First-principles data

Compound  Case  Method  Maximum bond angle θ(Cl-Nb-Cl) [deg]
gaseous NbCl5(CO)  name: carbonylpentachloroniobium  ωB97X-D3(BJ)  159